formula; space group; system; method; remark; result
LaAl2Ge2; P-3m1; -; GGA-PBE; -; density of electronic states g(E) within roughly 0.2 eV on either side of the Fermi level 0.377 states/eV per atom
Nb2VN3; P-6m2; -; AM05+SOC; -; density of electronic states g(E) within roughly 0.2 eV on either side of the Fermi level 0.147 states/eV per atom
SrPd; Cmcm; on the lattice of LaPd; WC; -; "density of electronic states g(E) within roughly 0.2 eV on either side of the Fermi level 0.225 states/eV per atom; mean magnitude of the group velocity on the Fermi surface 3.230 10⁵ m/s"
TaNbMo2; Fm-3m; on the lattice of TaWMo2; PBE+SOC; -; "density of electronic states g(E) within roughly 0.2 eV on either side of the Fermi level 0.568 states/eV per atom; mean magnitude of the group velocity on the Fermi surface 8.182 10⁵ m/s"
tr3-CaSi2; -; -; r²SCAN; -; "density of electronic states g(E) within roughly 0.2 eV on either side of the Fermi level 0.190 states/eV per atom; mean magnitude of the group velocity on the Fermi surface 4.012 10⁵ m/s; orientationally averaged unscreened plasma frequency 2.069 eV; ω_p ∥ c 2.497 eV; mean ρ_0 × λ over crystal directions 49.86 10⁻¹⁶ Ω m²; resistivity–mean free path product in the basal plane 50.76 10⁻¹⁶ Ω m²"
L10 PtZn; -; -; LDA; -; "density of electronic states g(E) within roughly 0.2 eV on either side of the Fermi level 0.209 states/eV per atom; mean magnitude of the group velocity on the Fermi surface 11.79 10⁵ m/s; orientationally averaged unscreened plasma frequency 7.613 eV; in-plane Drude plasma frequency 6.821 eV; ω_p ∥ c 8.990 eV; mean ρ_0 × λ over crystal directions 10.28 10⁻¹⁶ Ω m²"
L12 LuPt3; -; -; optB86b-vdW; -; density of electronic states g(E) within roughly 0.2 eV on either side of the Fermi level 0.736 states/eV per atom
rock-salt TaC; Fm-3m; -; vdW-DF-cx; -; "density of electronic states g(E) within roughly 0.2 eV on either side of the Fermi level 0.314 states/eV per atom; mean magnitude of the group velocity on the Fermi surface 9.628 10⁵ m/s"
TaHf2C3; P-3m1; on the lattice of TaNb2C3; r²SCAN; -; "density of electronic states g(E) within roughly 0.2 eV on either side of the Fermi level 0.204 states/eV per atom; orientationally averaged unscreened plasma frequency 5.479 eV; in-plane Drude plasma frequency 5.524 eV; ω_p ∥ c 5.388 eV; mean ρ_0 × λ over crystal directions 13.28 10⁻¹⁶ Ω m²; resistivity–mean free path product in the basal plane 13.06 10⁻¹⁶ Ω m²"
TiMoCo6; P-6m2; -; GGA-PBEsol; -; "density of electronic states g(E) within roughly 0.2 eV on either side of the Fermi level 0.926 states/eV per atom; Hill shear modulus 141.3 GPa; modulus of elasticity (Hill average) 360.7 GPa; second-order elastic constant C11 464.9 GPa; second-order elastic constant C12 185.5 GPa; second-order elastic constant C13 148.8 GPa"
MoWC2; R-3m; -; SCAN; -; "density of electronic states g(E) within roughly 0.2 eV on either side of the Fermi level 0.553 states/eV per atom; mean magnitude of the group velocity on the Fermi surface 6.494 10⁵ m/s"
CdTe; P6_3/mmc; -; BLYP; -; "density of electronic states g(E) within roughly 0.2 eV on either side of the Fermi level 0.221 states/eV per atom; mean magnitude of the group velocity on the Fermi surface 3.903 10⁵ m/s; total energy per atom referenced to the wurtzite (B4) structure 208.5 meV per atom"
WN; P63/mmc; -; SCAN; -; "density of electronic states g(E) within roughly 0.2 eV on either side of the Fermi level 0.638 states/eV per atom; mean magnitude of the group velocity on the Fermi surface 4.476 10⁵ m/s"
AuCu2In; P-3m1; -; GGA-PBEsol; -; "density of electronic states g(E) within roughly 0.2 eV on either side of the Fermi level 0.302 states/eV per atom; mean magnitude of the group velocity on the Fermi surface 9.153 10⁵ m/s; Hill shear modulus 21.78 GPa; modulus of elasticity (Hill average) 61.49 GPa; second-order elastic constant C11 121.3 GPa; second-order elastic constant C12 103.1 GPa"
Rb3As; P6_3/mmc; on the lattice of K3As; GGA-PBE; doubtful; density of electronic states g(E) within roughly 0.2 eV on either side of the Fermi level 0.047 states/eV per atom
VSb2; I4/mcm; on the lattice of TiSb2; GGA-PBEsol; -; "density of electronic states g(E) within roughly 0.2 eV on either side of the Fermi level 0.937 states/eV per atom; spin polarization near E_F 0.00 %; largest on-site spin moment 0.182 Bohr magnetons; orientationally averaged unscreened plasma frequency 3.149 eV; in-plane Drude plasma frequency 2.948 eV; ω_p ∥ c 3.515 eV"